First-principles data

r²SCAN+rVV10 predicts that PdThTe2 (#156) has an avg. Bader vol. (Pd) of 21.1 Å^3, an avg. Bader vol. (Th) of 23.3 Å^3 and an avg. Bader vol. (Te) of 42.4 Å^3.
r²SCAN+U+rVV10 predicts that LiTlFe2Br8 (C2/m) has an energy above hull (E_hull) of 42 meV/atom, a density of 4.25 g/cm3 and an energy of formation including the spin-orbit interaction of -0.841 eV atom⁻¹.
r²SCAN+rVV10 gives NaCaAcBr6 (#163) an avg. Bader vol. (Na) of 10.2 Å^3, an avg. Bader vol. (Ca) of 13.6 Å^3, an avg. Bader vol. (Ac) of 25.6 Å^3 and an avg. Bader vol. (Br) of 43.0 Å^3.
r²SCAN with spin–orbit coupling predicts that KAu(SO4)2 (#15) has a VB spin splitting of 0.00 meV, a valence-band spin-splitting constant of 0.00 eV Å, a conduction band spin-splitting energy of 0.00 meV and a conduction-band spin-splitting constant α of 0.00 eV Å.
DFT (r2SCAN) predicts that LiNbF6 (lithium hexafluoroniobate) (#148) has a compression modulus of 12 GPa.
DFT (r2SCAN) gives Rh3CuAl2 (#123) a compression modulus of 212 GPa.
r²SCAN+rVV10 predicts that Cs3Tl3PbI8 (#166) has a principal EFG component V_zz at the Pb site of 1.02 ×10²¹ V/m² and a quadrupole asymmetry parameter for lead of 0.00.
DFT (r2SCAN) predicts that Tl3Mn2PaS6 (#12) has a 5f orbital population per Pa atom (occupied states) of 1.7, a band center ε_5f − E_VBM of occupied Pa states of -1.59 eV, a 3p orbital population per S atom (occupied states) of 4.7 and a band center ε_3p − E_VBM of occupied S states of -2.55 eV.
DFT (r2SCAN) predicts that YHfPt4Ga2 (#187) has an abs. cross section per particle volume (small sphere in water, 400–700 nm) of 17 μm²/μm³ and an abs. cross section per particle volume (small sphere in water, 700–1350 nm) of 6.2 μm²/μm³.
DFT (r2SCAN) gives TiFe6Sn6 (P6/mmm) a worst-axis resistivity scaling figure of merit ρ_0 × λ of 138 ×10⁻¹⁶ Ω m².
r²SCAN+rVV10 gives Ba2SrUAs4 (P2/m) a Fermi-level DOS including spin-orbit effects of 0.28 per eV per atom.
r²SCAN+rVV10 predicts that RbAgZnTe2 (#67) has an avg. Bader vol. (Rb) of 31.3 Å^3, an avg. Bader vol. (Ag) of 26.4 Å^3, an avg. Bader vol. (Zn) of 16.0 Å^3 and an avg. Bader vol. (Te) of 44.4 Å^3.
DFT (r2SCAN) gives RbYbP4O12 (#14) a magnetic polarization J of 0.049 T.
DFT (r2SCAN) predicts that Zr5Cu4Zn (#123) has an imaginary dielectric function ε_2 (interband only) at 3 eV of 11 and an imaginary dielectric function ε_2 (interband only) at 5 eV of 9.2.
DFT (r2SCAN) gives SrNiPtGe2 (#119) a reflectance at a wavelength of 450 nm of 46 %, a reflectance at a wavelength of 550 nm of 39 %, a reflectance at a wavelength of 633 nm of 39 % and a reflectance at a wavelength of 650 nm of 43 %.
DFT (r2SCAN) predicts that Ti2SnN (#194) has a compression modulus of 141 GPa.
r²SCAN+U predicts that Tl2CdUBr8 (#10) has a magnetic polarization J of 0.052 T.
DFT (r2SCAN) gives Y3ScCSb2 (Immm) a magnetic polarization J of 0.094 T and a spin polarisation at the Fermi level of 25 %.
DFT (r2SCAN) predicts that PbBiO2I (Cmcm) has an electron effective mass of 0.34 m_e.
DFT (r2SCAN) predicts that Ba2CaRuO6 (Fm-3m) has an average net Bader charge per Ba atom of 1.60 e, an average net Bader charge per Ca atom of 1.55 e, an average net Bader charge per Ru atom of 2.27 e and an average net Bader charge per O atom of -1.17 e.
r²SCAN+rVV10 gives CsBiGeI6 (#149) a hole effective mass m_h* in the (001) plane of 20 m_e and a hole mass parallel to the c-axis of 15 m_e.
r²SCAN+rVV10 predicts that Zn5Te4S (Imm2) has an elastic stiffness C44 of 36.5 GPa, an elastic stiffness C55 of 36.2 GPa and an elastic stiffness C66 of 17.3 GPa.
r²SCAN+U+rVV10 gives KAgFe2Br8 (#147) an E_form of -0.84 eV atom⁻¹.
r²SCAN+rVV10 predicts that Li2S2O6·2H2O (#62) has an electron effective mass of 2.40 m_e.